Relaxed structures from a DFT study of interstitial O near the interface of amorphous Al2O3 on amorphous InGaZn4O7

They can include metastable forms and reference structures, such as a clean host or a free molecule. Learned potentials proposed many of the starting structures, and made any amorphous part.

A periodic cell (Al52Ga11In11O156Zn44), relaxed in r2SCAN:
274
Lattice="11 0 0 0 11 0 0 0 25.5228" pbc="T T T"
Al 3.624 1.369 0.04
Zn 3.571 4.417 0.047
Zn 0.558 1.352 0.201
O 5.527 3.919 0.172
O 8.561 7.754 0.165
Al 10.675 4.6 0.358
Zn 2.237 6.981 0.387
Zn 5.087 8.636 0.378
Ga 6.651 0.504 0.516
Zn 10.512 7.915 0.45
O 7.018 9.736 0.574
In 7.555 5.818 0.664
O 3.207 8.852 0.795
Zn 8.623 2.307 1.42
O 2.989 5.612 1.447
O 6.006 7.202 1.428
O 3.958 1.875 1.703
O 10.427 1.559 1.832
O 6.88 1.368 2.122
O 7.764 3.984 2.065
O 10.846 4.485 2.149
O 0.873 7.607 2.099
In 7.749 8.455 2.116
In 5.705 3.199 2.276
Zn 4.461 6.523 2.391
Zn 1.354 5.705 2.594
O 8.689 6.602 2.564
Zn 2.365 8.9 2.642
Zn 10.73 10.897 2.803
O 9.543 9.366 2.95
O 1.678 10.683 3.028
Ga 3.053 0.954 3.053
Zn 0.334 2.781 3.166
O 4.871 4.879 3.326
Zn 10.482 7.684 3.538
In 8.948 4.821 3.642
O 3.795 7.908 3.632
O 6.95 9.581 3.65
O 2.163 2.435 3.803
O 4.406 10.984 3.822
Zn 6.314 0.621 3.851
O 5.493 2.512 4.383
Zn 5.269 8.95 4.45
O 1.953 5.459 4.456
Ga 8.648 10.013 4.6
O 10.203 3.36 4.709
In 3.43 3.841 4.671
O 10.285 0.162 4.793
Zn 5.737 5.752 4.839
O 0.924 8.368 4.854
O 9.962 6.295 5.041
Zn 2.607 7.297 5.087
O 7.565 5.018 5.275
Zn 1.008 10.31 5.25
O 7.669 0.431 5.356
O 6.35 7.385 5.577
Zn 4.307 0.528 5.697
In 0.382 4.814 5.758
O 8.926 8.63 5.787
Zn 9.441 1.573 5.91
Ga 8.126 6.859 5.917
O 4.65 4.659 6.1
O 2.454 0.242 6.178
In 6.459 3.238 6.176
O 5.06 9.756 6.212
In 10.749 7.932 6.611
O 1.846 3.574 6.663
O 3.268 7.719 6.844
Zn 6.652 10.788 6.913
O 5.411 1.455 7.04
Zn 1.535 1.646 7.021
O 8.213 2.47 7.132
Zn 5.366 8.152 7.258
O 0.586 6.153 7.439
O 0.779 9.509 7.431
Zn 2.843 9.597 7.4
O 10.722 1.478 7.59
O 8.752 6.888 7.734
Zn 4.688 5.109 7.985
O 6.257 4.029 8.207
Zn 2.358 6.784 8.234
O 6.764 9.595 8.426
Zn 9.717 2.862 8.534
Ga 1.989 3.825 8.526
O 5.6 6.749 8.543
Zn 4.248 1.168 8.57
Zn 0.06 10.833 8.635
Zn 6.999 2.332 8.773
O 2.578 2.107 8.891
Zn 7.306 5.613 8.854
O 3.859 10.284 8.927
Zn 10.255 5.711 8.952
O 3.126 5.115 9.136
In 8.355 8.492 9.174
O 8.801 4.46 9.333
O 0.409 3.995 9.419
O 9.53 10.128 9.686
O 5.696 1.383 9.928
O 2.346 7.718 9.862
O 8.567 2.025 10.049
Zn 5.696 10.212 10.072
O 10.419 7.144 10.249
O 1.17 10.947 10.255
O 7.526 7.053 10.429
Zn 5.521 7.264 10.403
In 2.846 9.59 10.693
Ga 8.563 0.36 10.807
In 2.15 1.68 10.972
Ga 8.423 3.66 11.092
Ga 1.061 7.251 11.061
Zn 3.451 5.109 11.225
O 6.599 3.906 11.318
O 4.766 8.825 11.257
O 7.191 10.323 11.327
Ga 5.409 2.475 11.371
Zn 0.416 4.371 11.385
Zn 10.789 9.969 11.418
O 3.706 3.186 11.532
Zn 8.975 6.919 11.744
O 3.487 0.299 11.806
O 9.61 4.913 11.83
O 4.927 6.13 11.949
O 1.689 5.759 12.047
O 1.181 8.791 12.063
O 9.765 0.4 12.185
O 0.729 2.626 12.157
O 9.388 8.624 12.654
O 8.425 2.607 12.836
Zn 6.462 5.288 12.753
Zn 4.738 7.827 12.993
Zn 7.746 9.582 13.02
O 5.631 1.614 13.099
Ga 10.168 1.961 13.129
Al 4.134 0.524 13.402
O 7.998 6.197 13.588
Zn 10.989 8.533 13.713
Zn 9.658 5.223 13.791
O 3 7.513 13.884
Zn 4.27 3.275 14.025
Al 1.968 6.072 14.044
Ga 7.091 2.416 14.081
Zn 1.555 2.635 14.144
O 6.338 8.287 14.14
O 2.672 4.424 14.246
O 0.184 6.608 14.23
O 3.194 1.649 14.277
O 10.482 3.615 14.33
O 6.152 4.064 14.314
O 4.245 9.975 14.315
O 0.176 1.187 14.424
O 7.196 10.63 14.591
O 1.23 9.584 14.849
Al 7.61 7.282 14.948
Al 2.871 8.919 14.921
Al 5.796 9.737 15.27
Al 0.34 10.948 15.573
O 7.783 1.891 15.718
O 9.147 7.778 15.756
Al 8.127 0.187 15.953
Al 5.863 4.744 16.047
O 4.327 5.691 16.002
O 1.763 6.036 16.02
O 9.681 10.372 15.981
O 4.544 3.243 16.131
Al 10.655 3.616 16.061
Al 2.904 4.432 16.142
Al 0.04 6.595 16.078
O 6.881 6.337 16.24
O 1.431 3.23 16.252
O 9.934 5.242 16.404
O 5.302 0.14 16.57
O 3.306 8.484 16.567
O 6.516 8.939 16.718
O 7.321 4.086 16.997
O 0.503 8.473 16.992
Al 9.675 8.905 17.011
O 0.942 0.481 17.058
Al 4.797 1.784 17.082
O 9.819 2.71 17.257
Al 3.511 6.464 17.416
Al 1.584 1.978 17.538
Al 8.438 5.359 17.465
Al 7.899 2.444 17.551
O 7.732 0.162 17.723
O 10.743 7.386 17.756
Al 6.421 7.485 17.806
O 3.041 4.728 17.93
Al 2.145 8.781 17.856
O 3.267 1.568 17.951
Al 6.097 10.304 18.005
O 6.102 2.316 18.206
O 5.038 6.543 18.417
O 7.777 6.62 18.563
O 2.469 7.267 18.618
O 9.445 9.499 18.676
O 1.068 2.94 18.928
O 2.317 10.115 18.914
O 9.179 4.604 19.016
Al 10.163 3.085 19.106
O 5.928 8.845 19.054
O 8.719 1.962 19.197
Al 8.947 0.195 19.273
Al 3.369 0.464 19.335
O 5.114 0.177 19.377
Al 2.493 4.181 19.491
Al 5.734 3.096 19.724
O 6.46 4.69 20.042
Al 10.038 8.493 20.002
O 3.923 3.081 20.114
O 1.144 5.325 20.062
Al 8.217 5.63 20.119
Al 5.207 5.939 20.074
O 0.764 8.471 20.161
O 10.687 0.309 20.267
Al 2.025 6.998 20.326
O 9.377 6.99 20.449
Al 1.194 10.198 20.454
O 3.584 5.581 20.628
Al 5.029 8.669 20.574
O 7.752 10.805 20.562
O 2.435 0.502 20.847
Al 6.123 0.369 20.926
O 10.518 3.082 20.952
O 3.31 8.349 20.991
O 5.906 2.099 21.177
O 5.858 7.18 21.175
Al 0.567 4.409 21.427
O 9.539 9.189 21.611
Al 10.743 1.481 21.68
O 5.29 9.994 21.68
Al 4.256 2.644 21.868
O 2.18 3.788 22.047
O 8.381 5.563 22.003
O 1.835 6.655 22.139
Al 9.044 7.325 22.163
Al 8.428 10.482 22.217
O 0.951 10.107 22.388
O 9.235 1.14 22.521
Al 3.286 5.353 22.504
Al 2.34 0.356 22.635
O 3.966 1.167 22.812
O 4.71 4.101 22.822
Al 2.979 8.081 22.76
O 6.837 0.335 22.982
O 1.052 1.657 22.966
O 10.79 4.837 22.978
O 7.641 7.957 22.987
Al 5.984 7.231 23.07
O 4.219 6.841 23.158
Al 8.95 4.609 23.338
O 10.44 7.508 23.275
O 7.555 3.394 23.397
Al 10.626 9.32 23.382
Al 5.066 10.566 23.405
Al 7.9 1.673 23.546
O 3.261 9.854 23.504
Al 0.821 6.374 23.667
Al 1.638 3.299 23.787
O 8.973 9.953 23.886
Al 6.043 4.233 23.998
O 2.281 5.114 24.095
O 5.763 8.872 24.1
O 6.55 5.894 24.195
O 1.942 7.875 24.236
Al 7.708 8.892 24.548
O 3.022 2.764 24.768
Al 2.122 9.578 25.024
O 5.052 0.417 25.098
O 0.399 3.186 25.129
O 9.07 4.748 25.126
O 0.298 9.544 25.103
O 8.016 1.484 25.274
O 0.34 6.164 25.437
O 2.177 0.34 25.482

A periodic cell (Al52Ga11In11O156Zn44), relaxed in r2SCAN:
274
Lattice="11 0 0 0 11 0 0 0 25.5228" pbc="T T T"
Al 3.625 1.328 0.009
Zn 3.533 4.367 0.033
Zn 0.568 1.333 0.181
O 5.502 3.899 0.189
O 8.54 7.716 0.164
Al 10.68 4.561 0.345
Zn 2.24 6.962 0.396
Zn 10.496 7.874 0.419
Zn 5.083 8.618 0.367
Ga 6.648 0.474 0.519
O 7.005 9.703 0.58
In 7.536 5.797 0.672
O 3.204 8.83 0.794
Zn 8.614 2.304 1.427
O 2.983 5.574 1.438
O 6.003 7.18 1.439
O 3.933 1.861 1.678
O 10.432 1.551 1.822
O 6.864 1.352 2.127
O 7.746 3.972 2.086
O 10.849 4.452 2.14
O 0.876 7.583 2.099
In 7.744 8.44 2.119
In 5.687 3.177 2.275
Zn 4.45 6.5 2.381
Zn 1.348 5.679 2.583
O 8.701 6.599 2.583
Zn 2.36 8.886 2.624
Zn 10.706 10.887 2.778
Ga 3.051 0.947 3.039
O 9.538 9.355 2.963
O 1.668 10.673 3.034
Zn 0.332 2.763 3.168
O 4.865 4.864 3.331
Zn 10.477 7.665 3.516
In 8.941 4.809 3.645
O 3.798 7.899 3.621
O 6.955 9.573 3.662
O 2.162 2.42 3.807
O 4.398 10.976 3.821
Zn 6.312 0.607 3.853
O 5.474 2.498 4.395
Zn 5.263 8.947 4.444
O 1.951 5.455 4.451
Ga 8.652 10.009 4.611
O 10.203 3.36 4.714
In 3.428 3.832 4.671
O 10.288 0.165 4.791
Zn 5.743 5.744 4.831
O 0.932 8.383 4.84
O 9.952 6.306 5.051
Zn 2.608 7.294 5.069
Zn 1.052 10.338 5.153
O 7.564 5.002 5.284
O 7.675 0.438 5.362
O 6.357 7.375 5.576
Zn 4.308 0.536 5.696
In 0.378 4.822 5.752
O 8.92 8.644 5.829
Zn 9.439 1.568 5.925
Ga 8.134 6.854 5.922
O 4.65 4.655 6.099
O 2.449 0.242 6.172
In 6.455 3.233 6.186
O 5.071 9.763 6.207
In 10.772 7.971 6.588
O 1.837 3.573 6.657
O 3.277 7.728 6.822
Zn 6.652 10.799 6.917
O 5.406 1.462 7.049
Zn 1.525 1.642 7.019
O 8.213 2.472 7.159
Zn 5.367 8.154 7.246
O 0.581 6.176 7.421
Zn 2.842 9.605 7.397
O 0.8 9.49 7.496
O 10.717 1.484 7.61
O 8.719 6.863 7.748
Zn 4.691 5.132 7.968
O 6.254 4.044 8.221
Zn 2.351 6.804 8.206
O 6.772 9.615 8.437
Ga 1.983 3.832 8.514
Zn 4.25 1.198 8.586
Zn 9.712 2.869 8.561
O 5.591 6.766 8.55
Zn 0.069 10.84 8.652
Zn 7.01 2.358 8.801
O 2.567 2.12 8.901
Zn 7.301 5.627 8.859
Zn 10.228 5.733 8.905
O 3.859 10.312 8.92
O 3.117 5.133 9.111
In 8.364 8.5 9.162
O 0.398 4.031 9.396
O 8.795 4.474 9.376
O 9.531 10.141 9.7
O 2.359 7.751 9.829
O 5.705 1.41 9.947
O 8.57 2.052 10.105
Zn 5.701 10.234 10.073
O 10.399 7.165 10.211
O 1.159 10.982 10.292
O 7.524 7.08 10.438
Zn 5.529 7.289 10.408
In 2.845 9.629 10.682
Ga 8.553 0.363 10.812
In 2.15 1.719 10.996
Ga 1.044 7.301 10.988
Ga 8.426 3.706 11.134
Zn 3.5 5.13 11.142
O 4.754 8.85 11.241
Zn 0.378 4.421 11.345
O 7.188 10.326 11.344
Ga 5.411 2.496 11.396
O 6.605 3.927 11.383
Zn 10.783 9.978 11.434
O 3.707 3.221 11.501
O 3.512 0.339 11.792
Zn 8.966 6.946 11.75
O 9.607 4.984 11.879
O 1.698 5.804 11.991
O 4.922 6.154 11.963
O 0.688 2.688 12.132
O 1.192 8.792 12.05
O 9.74 0.397 12.213
O 9.424 8.627 12.66
Zn 6.449 5.322 12.816
O 8.484 2.706 12.92
Zn 4.743 7.884 12.976
Zn 7.764 9.574 13.034
O 5.639 1.663 13.139
Ga 10.179 1.961 13.097
Al 4.108 0.593 13.405
O 7.989 6.248 13.653
Zn 0.01 8.568 13.736
Al 2.025 6.115 13.819
Zn 9.633 5.29 13.856
O 3.034 7.56 13.916
Ga 7.11 2.475 14.133
Zn 4.294 3.326 14.068
O 6.312 8.347 14.098
O 3.136 1.754 14.193
Zn 1.524 2.802 14.159
O 2.706 4.537 14.277
O 4.205 10.045 14.322
O 0.187 1.329 14.431
O 10.633 3.836 14.437
O 6.167 4.109 14.388
O 0.36 6.686 14.357
O 7.223 10.646 14.589
O 1.231 9.694 14.785
Al 2.836 8.994 14.924
Al 7.501 7.326 15.008
Al 5.773 9.815 15.24
Al 0.378 0.057 15.544
O 7.834 1.915 15.75
Al 8.154 0.204 15.945
O 8.909 7.931 15.864
O 9.744 10.459 15.933
O 4.537 3.251 16.13
O 4.336 5.714 16.132
Al 10.786 3.826 16.166
Al 2.99 4.484 16.193
Al 5.877 4.78 16.186
Al 0.335 6.682 16.18
O 6.764 6.393 16.277
O 1.531 3.331 16.355
O 1.924 5.993 16.356
O 5.34 0.204 16.504
O 10.119 5.479 16.631
O 3.1 8.513 16.596
O 6.231 8.918 16.694
O 0.936 0.585 17.041
O 7.416 4.155 17.009
Al 9.704 9.004 16.955
Al 4.839 1.794 17.091
O 0.309 8.237 17.052
O 9.866 2.908 17.268
Al 3.481 6.788 17.289
Al 7.959 2.518 17.541
Al 1.637 2.028 17.586
Al 8.564 5.364 17.599
O 7.769 10.994 17.681
Al 6.439 7.534 17.834
Al 1.839 8.722 17.907
O 3.305 1.553 17.957
Al 6.097 10.276 17.955
O 6.2 2.241 18.181
O 3.29 4.48 18.188
O 4.736 4.442 18.494
O 4.893 6.925 18.478
O 7.728 6.568 18.598
O 2.366 7.22 18.612
O 9.508 9.443 18.673
O 2.186 10.111 18.865
O 1.091 2.908 19.017
O 8.807 1.883 19.08
Al 10.183 3.078 19.136
O 9.174 4.587 19.14
O 6.221 8.911 19.131
Al 8.965 0.135 19.244
O 5.069 0.095 19.293
Al 3.328 0.395 19.305
Al 5.612 3.126 19.617
Al 2.473 4.048 19.846
Al 5.133 5.823 19.888
O 6.488 4.647 20.109
O 1.079 5.32 20.051
O 0.729 8.433 20.127
Al 9.995 8.492 20.067
Al 8.114 5.602 20.197
O 10.691 0.278 20.294
O 3.845 2.875 20.286
Al 2.02 6.953 20.321
O 9.33 6.977 20.472
Al 5.101 8.565 20.498
Al 1.176 10.161 20.465
O 3.547 5.501 20.645
O 7.803 10.813 20.569
Al 6.128 0.287 20.785
O 2.473 0.383 20.855
O 10.457 3.063 20.985
O 3.343 8.294 20.952
O 5.982 2.024 21.065
O 5.843 7.048 21.117
Al 0.411 4.474 21.425
O 5.347 9.926 21.63
Al 10.74 1.459 21.688
O 9.539 9.18 21.655
Al 4.46 2.498 21.911
O 2.037 3.849 21.957
O 8.358 5.552 22.055
O 1.816 6.654 22.133
Al 9.035 7.29 22.195
Al 8.414 10.474 22.242
O 0.956 10.054 22.405
Al 3.275 5.308 22.49
Al 2.37 0.293 22.627
O 9.255 1.113 22.57
Al 2.995 8.042 22.729
O 4.025 1.072 22.833
O 4.695 4.012 22.842
O 1.094 1.62 22.924
O 6.853 0.291 23.034
O 10.723 4.857 23.01
Al 5.98 7.161 23.007
O 7.618 7.935 22.968
O 4.216 6.781 23.142
O 10.431 7.491 23.303
O 7.529 3.355 23.425
Al 8.904 4.588 23.383
Al 10.614 9.301 23.394
Al 5.103 10.508 23.37
O 3.277 9.795 23.486
Al 7.905 1.638 23.574
Al 1.634 3.26 23.723
Al 0.822 6.357 23.67
O 8.962 9.915 23.914
Al 6.022 4.202 24.017
O 2.269 5.058 24.062
O 5.757 8.823 24.092
O 6.549 5.856 24.191
O 1.96 7.829 24.236
Al 7.679 8.855 24.54
O 3.012 2.717 24.725
Al 2.126 9.535 25.001
O 5.052 0.364 25.11
O 0.394 3.153 25.084
O 0.303 9.502 25.112
O 9.053 4.704 25.168
O 8.023 1.459 25.302
O 0.348 6.127 25.442
O 2.174 0.302 25.452

A periodic cell (Al52Ga11In11O156Zn44), relaxed in r2SCAN:
274
Lattice="11 0 0 0 11 0 0 0 25.5228" pbc="T T T"
O 2.212 0.328 0.006
Al 3.653 1.36 0.064
Zn 3.619 4.402 0.067
Zn 0.585 1.331 0.218
O 5.566 3.898 0.173
O 8.611 7.765 0.175
Al 10.72 4.591 0.364
Zn 2.288 6.966 0.363
Zn 5.121 8.631 0.383
Ga 6.679 0.507 0.528
Zn 10.561 7.912 0.454
O 7.065 9.745 0.583
In 7.603 5.823 0.668
O 3.236 8.834 0.79
Zn 8.648 2.304 1.431
O 3.02 5.61 1.445
O 6.036 7.205 1.43
O 3.989 1.875 1.721
O 10.447 1.554 1.837
O 6.907 1.367 2.134
O 7.792 3.984 2.061
O 10.88 4.483 2.15
O 0.888 7.613 2.092
In 7.775 8.455 2.124
In 5.734 3.2 2.285
Zn 4.489 6.528 2.395
Zn 1.379 5.715 2.587
O 8.704 6.593 2.557
Zn 2.384 8.901 2.637
Zn 10.747 10.894 2.813
O 9.562 9.363 2.956
O 1.694 10.679 3.028
Ga 3.067 0.952 3.061
Zn 0.345 2.781 3.171
O 4.884 4.878 3.323
Zn 10.501 7.684 3.541
O 3.808 7.909 3.63
O 6.964 9.585 3.647
In 8.953 4.821 3.651
O 2.172 2.432 3.803
O 4.417 10.983 3.834
Zn 6.32 0.627 3.866
O 5.516 2.518 4.379
O 1.963 5.467 4.45
Zn 5.29 8.944 4.454
Ga 8.655 10.016 4.601
O 10.204 3.359 4.705
In 3.433 3.842 4.663
O 10.287 0.166 4.792
Zn 5.737 5.748 4.843
O 0.926 8.367 4.86
O 9.967 6.295 5.033
Zn 2.614 7.305 5.085
O 7.568 5.022 5.28
Zn 1 10.306 5.261
O 7.677 0.431 5.365
O 6.343 7.384 5.574
Zn 4.3 0.499 5.716
In 0.386 4.82 5.749
O 8.924 8.626 5.778
Zn 9.433 1.58 5.909
Ga 8.117 6.862 5.92
O 4.643 4.659 6.096
O 2.445 0.232 6.188
In 6.452 3.236 6.182
O 5.09 9.754 6.211
O 1.838 3.577 6.649
In 10.74 7.928 6.612
O 3.251 7.743 6.843
Zn 6.663 10.79 6.928
O 5.403 1.451 7.037
Zn 1.53 1.648 7.022
O 8.198 2.467 7.138
Zn 5.353 8.159 7.266
O 0.574 6.152 7.437
O 0.741 9.521 7.434
Zn 2.797 9.599 7.432
O 10.707 1.493 7.577
O 8.741 6.892 7.73
Zn 4.663 5.1 7.983
O 6.235 4.029 8.205
Zn 2.351 6.787 8.225
O 6.771 9.592 8.441
Zn 9.694 2.863 8.539
Ga 1.963 3.833 8.514
O 5.553 6.749 8.54
Zn 4.232 1.183 8.567
Zn 0.012 10.852 8.623
Zn 6.982 2.334 8.78
O 2.555 2.114 8.864
Zn 7.268 5.619 8.859
Zn 10.214 5.713 8.93
O 3.85 10.291 8.928
O 3.093 5.128 9.122
In 8.369 8.489 9.195
O 8.767 4.461 9.323
O 0.378 3.998 9.402
O 9.5 10.161 9.71
O 2.289 7.755 9.834
O 5.668 1.399 9.923
O 8.543 2.029 10.065
Zn 5.673 10.213 10.062
O 10.345 7.169 10.216
O 1.164 10.982 10.221
O 7.472 7.05 10.407
Zn 5.475 7.269 10.402
In 2.826 9.606 10.694
Ga 8.519 0.371 10.853
In 2.133 1.705 10.961
Ga 0.994 7.282 11.02
Ga 8.383 3.673 11.085
Zn 3.408 5.11 11.219
O 6.562 3.926 11.308
O 4.73 8.826 11.271
Ga 5.371 2.497 11.362
Zn 0.37 4.385 11.362
Zn 10.797 10.066 11.392
O 7.117 10.373 11.355
O 3.66 3.192 11.455
Zn 8.893 6.921 11.74
O 3.448 0.311 11.819
O 9.567 4.936 11.81
O 4.875 6.132 11.946
O 1.637 5.785 12.002
O 1.101 8.815 12.025
O 9.75 0.431 12.208
O 0.701 2.653 12.155
O 9.193 8.637 12.629
O 8.402 2.637 12.842
Zn 6.407 5.295 12.76
Zn 4.663 7.807 13.015
O 5.602 1.652 13.088
Ga 10.138 2.012 13.139
Zn 7.549 9.568 13.055
Al 4.133 0.537 13.406
O 7.942 6.205 13.597
Zn 10.794 8.564 13.626
Zn 9.604 5.258 13.765
O 2.894 7.56 13.85
Al 1.895 6.088 13.97
Ga 7.069 2.418 14.087
Zn 1.559 2.664 14.111
Zn 4.285 3.271 14.13
O 0.111 6.659 14.134
O 2.677 4.449 14.189
O 6.205 8.194 14.222
O 3.18 1.658 14.285
O 6.181 4.079 14.32
O 4.133 9.985 14.308
O 10.459 3.707 14.354
O 0.131 1.285 14.457
O 6.948 10.56 14.611
Al 2.652 9.041 14.743
O 1.004 9.63 14.712
Al 7.552 7.257 14.984
Al 5.593 9.557 15.411
Al 0.192 10.975 15.533
O 7.723 1.82 15.714
O 9.133 7.701 15.77
O 1.701 6.04 15.89
O 9.544 10.366 15.927
Al 7.922 0.083 15.951
O 4.348 5.626 15.987
Al 0.027 6.734 15.979
O 4.681 3.174 16.139
Al 10.697 3.702 16.075
Al 2.818 4.555 16.091
Al 5.903 4.694 16.074
O 1.458 3.24 16.224
O 6.85 6.324 16.291
O 2.805 8.881 16.511
O 10.07 5.343 16.551
O 4.17 8.293 16.586
O 5.276 0.039 16.657
O 6.755 8.947 16.766
O 0.838 0.45 17.025
O 7.404 4.07 17.011
Al 9.617 8.919 16.957
Al 4.841 1.732 17.107
O 0.234 8.159 17.11
O 9.831 2.762 17.232
Al 1.594 1.91 17.438
Al 7.933 2.395 17.53
Al 8.546 5.305 17.534
Al 3.75 6.468 17.462
O 7.716 0.199 17.761
Al 6.538 7.457 17.838
O 3.27 1.533 17.924
O 3.057 4.755 17.874
Al 1.706 8.648 18.063
Al 6.134 10.259 18.062
O 6.135 2.298 18.235
O 5.205 6.433 18.484
O 7.899 6.597 18.59
O 2.601 7.246 18.583
O 9.381 9.448 18.655
O 1.096 2.87 18.847
O 2.249 10.103 18.873
Al 10.21 3.045 19.085
O 9.268 4.576 19.082
O 5.981 8.792 19.078
O 8.777 1.944 19.186
Al 8.937 0.179 19.261
Al 3.36 0.38 19.275
Al 2.478 4.032 19.327
O 5.108 0.123 19.399
Al 5.77 3.099 19.738
O 0.757 8.485 19.89
O 1.299 5.231 20.045
Al 10.015 8.516 20.01
O 3.945 3.145 20.072
O 6.566 4.658 20.113
Al 8.309 5.602 20.162
Al 5.337 5.917 20.162
O 10.681 0.278 20.261
Al 2.269 6.849 20.315
Al 1.201 10.202 20.408
O 9.46 6.977 20.482
Al 5.073 8.66 20.594
O 7.75 10.806 20.57
O 3.712 5.66 20.721
O 2.455 0.502 20.81
Al 6.113 0.376 20.943
O 10.631 3.047 20.927
O 3.339 8.346 20.977
O 5.869 2.097 21.182
O 5.938 7.201 21.227
Al 0.689 4.357 21.428
O 9.567 9.19 21.615
Al 10.771 1.455 21.672
O 5.313 9.984 21.705
Al 4.192 2.68 21.858
O 8.446 5.559 22.037
O 2.293 3.717 22.087
O 1.867 6.639 22.117
Al 9.083 7.311 22.189
Al 8.445 10.489 22.219
O 1.001 10.036 22.319
O 9.255 1.148 22.51
Al 2.376 0.332 22.595
Al 3.37 5.363 22.552
O 3.973 1.171 22.8
O 4.763 4.108 22.831
Al 2.994 8.093 22.751
O 6.861 0.343 22.989
O 1.075 1.606 22.968
O 10.871 4.795 22.962
O 7.693 7.955 23.023
Al 6.024 7.253 23.111
O 4.252 6.879 23.194
Al 9.023 4.581 23.345
O 10.484 7.5 23.277
O 7.607 3.394 23.399
Al 10.666 9.311 23.373
Al 5.091 10.577 23.419
O 3.28 9.859 23.507
Al 7.93 1.672 23.554
Al 0.865 6.362 23.659
Al 1.678 3.272 23.808
O 9.017 9.965 23.88
Al 6.093 4.228 24.005
O 2.329 5.112 24.098
O 5.807 8.889 24.115
O 6.575 5.897 24.218
O 1.963 7.873 24.223
Al 7.76 8.909 24.568
O 3.056 2.754 24.79
Al 2.157 9.578 25.031
O 5.079 0.418 25.107
O 0.432 3.168 25.133
O 9.122 4.747 25.125
O 0.336 9.555 25.082
O 8.044 1.484 25.28
O 0.384 6.152 25.429
